Calculated properties

Calculations on NiAs-type NiBi [P63/mmc] with TPSS yield a density of states N(E) averaged over approximately E$_F$ ± 0.2 eV of 0.640 states/eV per atom and an average v$_F$ of 6.258 10⁵ m/s.
With PBE, we obtain for the Ag-Cu-Sn compound Ag$_3$Cu$_3$Sn$_2$ [R3m, no. 160] a density of states N(E) averaged over approximately E$_F$ ± 0.2 eV of 0.228 states/eV per atom.
Calculations on the scandium germanide ScGe [Cmcm, no. 63] with BLYP yield a density of states N(E) averaged over approximately E$_F$ ± 0.2 eV of 0.527 states/eV per atom and an average v$_F$ of 4.124 10⁵ m/s.
With rev-vdW-DF2, we obtain for 1T-MoTe$_2$ [P$\bar{3}$m1, no. 164] (at 1 GPa) a density of states N(E) averaged over approximately E$_F$ ± 0.2 eV of 0.396 states/eV per atom, an average v$_F$ of 3.380 10⁵ m/s and a ΔH relative to the trigonal prismatic 2H polytype of 170.9 meV per atom.
With LAK, we obtain for layered perovskite Sr2MoO4 [I4/mmm] a density of states N(E) averaged over approximately E$_F$ ± 0.2 eV of 0.326 states/eV per atom.
With PBEsol, we obtain for the hafnium molybdenum nitride HfMoN$_2$ [P$\bar{6}$m2, no. 187] a density of states N(E) averaged over approximately E$_F$ ± 0.2 eV of 0.615 states/eV per atom.
Calculations on an ultrathin sheet of copper telluride CuTe (+1.5% biaxial strain in its plane) with PBEsol yield a density of states N(E) averaged over approximately E$_F$ ± 0.2 eV of 0.338 states/eV per atom.
With r2SCAN, we obtain for InBi [F-43m] (remark: doubtful) a density of states N(E) averaged over approximately E$_F$ ± 0.2 eV of 0.038 states/eV per atom.
With LDA, we obtain for Ga$_4$Sb$_3$Bi [P$\bar{4}$3m, no. 215] a density of states N(E) averaged over approximately E$_F$ ± 0.2 eV of 0.024 states/eV per atom.
Calculations on AuTe2Cl [Cmcm, No. 63] (-0.5% uniaxial strain along [100]) with PBE (remark: doubtful) yield a density of states N(E) averaged over approximately E$_F$ ± 0.2 eV of 0.102 states/eV per atom.
With PBE, we obtain for FeNiO2 [P4/mmm] a density of states N(E) averaged over approximately E$_F$ ± 0.2 eV of 1.002 states/eV per atom, an average v$_F$ of 1.221 10⁵ m/s, an electron spin polarization in an energy window around E$_F$ of -91.78 % and a largest local magnetic moment (spin contribution) of 3.752 Bohr magnetons.
With r2SCAN, we obtain for the Al-Cu compound AlCu [P4/mmm, no. 123] (+1% biaxial strain in the (110) plane) a density of states N(E) averaged over approximately E$_F$ ± 0.2 eV of 0.289 states/eV per atom, an average v$_F$ of 9.471 10⁵ m/s, a strain energy of 2.304 meV per atom and a mean in-plane stress σ$_∥$ (positive = tensile) of 2.772 GPa.
With vdW-DF-cx, we obtain for PtNi3SiGe3 [Pm] a density of states N(E) averaged over approximately E$_F$ ± 0.2 eV of 0.332 states/eV per atom.
With revPBE, we obtain for the palladium nickel germanide PdNi$_3$Ge$_4$ [Pm, no. 6] (-0.8% uniaxial strain along [100]) a density of states N(E) averaged over approximately E$_F$ ± 0.2 eV of 0.332 states/eV per atom, a strain energy of 0.365 meV per atom and a uniaxial stress (+ tensile, − compressive) of -1.066 GPa.
Calculations on Nb$_2$CN [R$\bar{3}$m, no. 166] (+1.2% biaxial strain in the (0001) plane) with PBE yield a density of states N(E) averaged over approximately E$_F$ ± 0.2 eV of 0.440 states/eV per atom.
Calculations on the lanthanum manganese aluminum oxide La$_2$MnAlO$_6$ [P4/mmm, no. 123] with PBEsol yield a density of states N(E) averaged over approximately E$_F$ ± 0.2 eV of 0.199 states/eV per atom and an electron spin polarization in an energy window around E$_F$ of -44.58 %.
With PBEsol, we obtain for the hafnium vanadium boride HfVB$_2$ [Pmn2$_1$, no. 31] (+1.5% shear strain between [001] and [010]) a density of states N(E) averaged over approximately E$_F$ ± 0.2 eV of 0.413 states/eV per atom, a strain energy of 1.426 meV per atom and a shear stress component of 2.832 GPa.
With LDA, we obtain for ordered SnSi$_{1.5}$Ge$_{0.5}$C$_2$ [R3m, no. 160] a density of states N(E) averaged over approximately E$_F$ ± 0.2 eV of 0.185 states/eV per atom.
With PBE, we obtain for the Pd-Bi-Sn compound Pd$_5$BiSn [R3m, no. 160] a density of states N(E) averaged over approximately E$_F$ ± 0.2 eV of 0.508 states/eV per atom.
With WC, we obtain for WO [Pm-3m] a density of states N(E) averaged over approximately E$_F$ ± 0.2 eV of 0.793 states/eV per atom.
Calculations on CaMg$_5$SnGeO$_2$ [Amm2, no. 38] with LDA yield a density of states N(E) averaged over approximately E$_F$ ± 0.2 eV of 0.114 states/eV per atom.
Calculations on the Co-Al-Cu compound CoAl$_3$Cu$_2$ [P4mm, no. 99] (at 1.5 GPa) with LDA yield a density of states N(E) averaged over approximately E$_F$ ± 0.2 eV of 0.498 states/eV per atom.
Calculations on AgGaSn2O6 [R3] with PBE (remark: doubtful) yield a density of states N(E) averaged over approximately E$_F$ ± 0.2 eV of 0.060 states/eV per atom.
Calculations on YAl2 [Fd-3m] (on the lattice of CaAl2) with PBEsol yield a density of states N(E) averaged over approximately E$_F$ ± 0.2 eV of 0.602 states/eV per atom.
Calculations on ZnPbS2 [P4mm] with r2SCAN yield a density of states N(E) averaged over approximately E$_F$ ± 0.2 eV of 0.077 states/eV per atom.
Calculations on ZrTaSiPb [Pmmm] (at 12 GPa) with PBEsol yield a density of states N(E) averaged over approximately E$_F$ ± 0.2 eV of 0.503 states/eV per atom.
With PBE, we obtain for the Nb-Mo-Pt-Al compound Nb$_3$Mo$_3$PtAl [Pmm2, no. 25] (-2.25% biaxial strain in the (100) plane) a density of states N(E) averaged over approximately E$_F$ ± 0.2 eV of 1.108 states/eV per atom.
With PBE, we obtain for the Ru-Rh-Al compound RuRhAl$_2$ [P4/mmm, no. 123] (-2% uniaxial strain along [110]) a density of states N(E) averaged over approximately E$_F$ ± 0.2 eV of 0.419 states/eV per atom, an average v$_F$ of 5.394 10⁵ m/s, a strain energy of 4.980 meV per atom and a uniaxial stress (+ tensile, − compressive) of -6.017 GPa.
Calculations on anti-CdI2-type Ti$_2$O [P$\bar{3}$m1, no. 164] (at 4 GPa) with PBE yield a density of states N(E) averaged over approximately E$_F$ ± 0.2 eV of 0.356 states/eV per atom and an average v$_F$ of 3.824 10⁵ m/s.
With SCAN, we obtain for the Pt-Ir compound PtIr [P$\bar{3}$m1, no. 164] a density of states N(E) averaged over approximately E$_F$ ± 0.2 eV of 1.167 states/eV per atom and an average v$_F$ of 4.420 10⁵ m/s.
With r2SCAN, we obtain for PdPb2 [I4/mcm] a density of states N(E) averaged over approximately E$_F$ ± 0.2 eV of 0.484 states/eV per atom.
Calculations on the Be-Zn compound Be$_5$Zn [P6/mmm, no. 191] with vdW-DF-cx yield a density of states N(E) averaged over approximately E$_F$ ± 0.2 eV of 0.153 states/eV per atom.